Simulation summary

CoPd3Si8 (Pm-3m, cubic); MS-B86bl; DOS within ~0.4 eV of E_F: 0.234 states/eV per atom